Crystal  Space group  Theory  Calculated excess of the least direct gap over the band gap in GLLB-SC [eV]
H6IrK2Tl  Fm-3m  GLLB-SC  0.01
GePdS  R3  GLLB-SC  0.43